DFT results

tetragonal PNbS₄(100) [I4̄, tetragonal], t_film = 5.6 Å by PBE (remark: doubtful: the cells may differ in a second way, such as a distortion that only some of them made, so their differences needn't come from the stated change) -> ionization potential 6.06 eV